First-principles data

Q: What does r2SCAN give for the (100) surface of Cd2SnSiP4 [I-4] (5.8 Å film)?
A: The calculated band gap is 1.15 eV.

Q: What does HSE06 give for neutral Pt_Fe in Fe₃PtNi₄ [No. 166] (32-atom supercell) (remark: doubtful)?
A: The net spin moment of the cell is 50.29 μB.

Q: What does PBEsol give for Co₂AgCu₂Al₅(0 1 0) [No. 8] (d_slab = 8.0 Å)?
A: The work function is 4.67 eV.

Q: What does r2SCAN give for YCdGa [No. 63]?
A: The density of states within about 0.4 eV of the Fermi level is 0.493 states/eV per atom.